Simulation summary

Ga4NAs2Sb (I-42m), (100) surface, 8.3 Å film
functional: r²SCAN
remark: doubtful: the cells may differ in a second way, such as a distortion that only some of them made, so their differences needn't come from the stated change
slab thickness between the outermost nuclei: 6.058 Å
minimum atomic pair distance r_min: 1.924 Å

MgCo₄Ga₃(112̄0) (R3̄m), film 10.1 angstroms in thickness
functional: r²SCAN
computed bandgap energy: 0.00 eV

Sc₂Rh₆B(111) (Fm3̄m), film 4.6 angstroms in thickness
functional: HSEsol
work function Φ: 4.68 eV

Sc₃Ag₄Ge₂ (P31m), neutral Ag self-interstitial (Agᵢ), 27 atoms per supercell
functional: OFR2
near-Fermi-level density of states (DOS, window half-width ≈ 0.4 eV): 0.405 states/eV per atom

CrB-type MnB(001), film 17.6 angstroms in thickness
functional: r²SCAN
surface formation energy: 2.89 J m⁻²

Ta6Nb, (100) film, about 10 Å thick ({210} on the underlying cubic axes), with V for the outermost Ta
functional: PBEsol
computed bandgap energy: 0.00 eV

YBiO₂F₂ (P4̄m2), neutral vacancy on the Y sublattice (V_Y), 24 atoms per supercell
functional: vdW-DF2
net μ_spin per cell: 1 μ_B
largest local spin magnetic moment μ_spin: 0.185 μ_B

Se₂F (P1), Cl substitutional on Se (Cl_Se) (site 4 of 4), 6.25% Cl-doped
functional: rVV10
remark: doubtful: the moment doesn't fit the electron count, so bands are partly filled on this k-mesh
computed largest gap near EF: 0.589 eV
computed occupied-unoccupied gap: 0.000 eV

TiCuAl(112̄0) (P6̄m2), film 6.3 angstroms in thickness
functional: PBEsol
near-Fermi-level density of states (DOS, window half-width ≈ 0.2 eV): 1.042 states/eV per atom

MnFe₂Co₃(010) (Cmmm), film 8.0 angstroms in thickness
functional: PBEsol
average nearest-neighbor distance ⟨dNN⟩: 2.370 Å
slab thickness between the outermost nuclei: 6.238 Å
minimum atomic pair distance r_min: 2.329 Å

HfO₂ (Pbcn)
functional: DD-r2SCANH
computed bandgap energy: 7.20 eV
experiment: HfO2 (phase not stated): band gap = 6.0 eV (gate dielectric)

Sc₈Te (P6̄2m), neutral C interstitial (Cᵢ), 27 atoms per supercell
functional: PBEsol
near-Fermi-level density of states (DOS, window half-width ≈ 0.4 eV): 1.141 states/eV per atom